crystal, system, theory, electron affinity [eV]
WMoS₄, "2D slab, biaxially strained in plane by -1%", HSE06, 3.93